Formula	Space group	Case	Functional	Remark	Result
LaGa2	P6/mmm	-	MS2	-	mean density of states in a window of roughly ±0.2 eV centred on EF 0.520 states/eV per atom; avg. Fermi velocity vF 4.874 10⁵ m/s
TaGe2	P6222	-	SevenNet-l3i5 (machine-learned potential)	-	ΔHf -0.23 eV per atom
GaAl3As3Bi(11-20) slab	R3m	8.3 Å slab	r2SCAN	-	surface energy 0.59 J/m²
AlAs(110) slab	-	10.0 Å slab	r²SCAN+D3(BJ)	doubtful: it includes the strain energy of another functional's geometry	surface energy 1.01 J/m²
C40 TaSi2(0001) slab	-	4.4 Å slab	r2SCAN	-	mean density of states in a window of roughly ±0.2 eV centred on EF 0.545 states/eV per atom
InGaSSe	R3m	-	LDA	-	incompressibility 33 GPa
Cr3AlO4Cl4	-	neutral oxygen vacancy (V_{O}) (next to 4 Cr) in a sheet, 24 atoms/cell	PBEsol	doubtful	E_vac − E_CBM 4.99 eV
GaAlAsSb	P3m1	-	GLLB-SC	-	calculated smallest direct gap 0.963 eV
BiSb3Se2Te4	Cm	-	PBE+D3(BJ)	-	cell volume per atom 30.0 Å³ per atom
NiPtCd2Al8	P2/m	-	PBEsol	-	a 7.307 Å; cell parameter along the b axis 4.180 Å; c-axis lattice parameter 7.511 Å
perovskite CaRuO3(100) slab	-	8.3 Å slab	PBE	-	magnetization M 0.34 μB per atom
Ge3Si2C	Imm2	-	PW91	doubtful: it includes the strain energy of another functional's geometry	ΔHf 0.24 eV per atom